First-principles data

[DFT-PBEsol] CaMg2N2 (P-3m1): atomic volume = 13 Å³ per atom